Simulation summary

formula  space group  functional  reflectance dip wavelength [nm]  minimum reflectance of the dip [%]
La2MgPt3Ga4  P-4m2  r²SCAN  390  37
Sc8CN3S4  R-3m  r²SCAN  630  17
La6RuRh2Ir  R3  r²SCAN  580  48
Ca4MgZn3  R-3m  r²SCAN  700  47
Cu3WSe4  P-43m  r²SCAN  400  29
ZnF3  R-3c  r²SCAN  560  41
BaMgIn  Pnma  r²SCAN  560  48
Ca2Rh2O7  Fd-3m  r²SCAN  580  11